Calculated properties

crystal  system  theory  remark  result
CH4/hydroxylated m-ZrO2(001), bridging OH density 7.5 nm⁻²  non-dissociative adsorption, θ = 0.93 nm⁻²  HSE06-D3//r²SCAN+rVV10  not checked against measurements  adsorption energy (negative if bound) -0.25 eV
amorphous oxide of Ga and Zn in the atomic ratio 2:1  O atom (bonded to 2 Ga and 1 Zn at 1.81 to 2.09 Å), undefected host, quenched structure no. 3  r²SCAN  such values missed their lab check; a learned potential made the glass  quadrupole coupling C_Q of ¹⁷O 5.85 MHz; field-gradient asymmetry η 0.40
amorphous oxide of In and Ga in the atomic ratio 2:1  Ga atom (bonded to 4 O; 3.93 Å from the defect) at an O vacancy holding two H (charge +2; as one H on metal and a hydroxyl; the missing O was bonded to 1 In and 2 Ga; nearest metals Ga at 1.8 Å, Ga at 2.0 Å, In at 2.6 Å, In at 3.3 Å and In at 3.3 Å)  LAK on r²SCAN geometries  such values missed their lab check; a learned potential made the glass; includes a lasting rearrangement of the glass  quadrupole coupling C_Q of ⁷¹Ga 27.6 MHz
formation of [Mo(C2O4)(OH)2(H2O)2] from [Mo(OH)4(H2O)2] and C2H2O4 in aqueous solution with release of 2 H2O  ligand, in any protonation state: oxalate  PBE0-D3(BJ)/SMD//B3LYP-D4 with 12 explicit outer waters  not checked against measurements, and ωB97M-V/SMD's mean absolute error on binding constants is 2.5 log units  log10 of the equilibrium constant at 25 °C 13.0
free-standing (-111) slab of monoclinic (P21/c) ZrO2 with 6 cation layers  bare, doped with 1 La for Zr and 1 F for O per 44 Å² cell, dopants in the middle layers  r²SCAN+rVV10  not checked against measurements  mean effective coordination number of La 6.8; mean bond length of La 2.355 Å; mean Bader charge of La 2.16 e; mean number of cations bound to F 3; mean bond length of F 2.250 Å; mean Bader charge of F -0.80 e
amorphous In-Ga-Zn oxide (In:Ga:Zn = 2:1:1)  H atom (neighbours Zn at 1.64 Å (which has 3 O), Zn at 1.73 Å (3 O); nearest O at 2.67 and 2.71 Å) at an O vacancy with one H 2.3 Å away (charge -1; as H on metal; the missing O was bonded to 1 In, 1 Ga and 1 Zn; the metals nearest to the vacant site are Ga at 1.6 Å, In at 1.8 Å, Zn at 2.6 Å, Zn at 2.9 Å and Ga at 3.4 Å)  r²SCAN  such values missed their lab check, which had only other elements; a learned potential made the glass; metals trap two of the electrons, and in HSE06 such forms are almost never as stable as charge +1  quadrupole coupling C_Q of ²H 0.075 MHz; field-gradient asymmetry η 0.24
amorphous oxide of In and Ga in the atomic ratio 1:1  O atom (bonded to 1 In and 2 Ga at 1.86 to 2.11 Å), undefected host, quenched structure no. 6  r²SCAN  such values missed their lab check; a learned potential made the glass  quadrupole coupling C_Q of ¹⁷O 2.61 MHz; field-gradient asymmetry η 0.22
fluorinated monoclinic HfO2(-111) with 18.3 F per nm², after 4.6 exchanges per nm² of O for 2 F  one impact of a neutral 25 eV Ar atom, normal incidence, aimed 0.1 Å from the highest Hf atom, on a line passing 1.35 Å from F 1.2 Å above the top and 1.67 Å from F 1.0 Å above the top, slab at 0 K, depth measured below the host's highest atom, negative above it  r²SCAN molecular dynamics  one trajectory, not a mean  distance from the projectile to its nearest atom (at 1.2 fs) 3.44 Å; distance from the projectile to its nearest atom (at 7.1 fs) 2.86 Å; distance from the projectile to its nearest atom (at 13 fs) 2.32 Å; distance from the projectile to its nearest atom (at 19 fs) 1.91 Å; distance from the projectile to its nearest atom (at 26.8 fs) 1.83 Å; distance from the projectile to its nearest atom (at 31.4 fs) 1.67 Å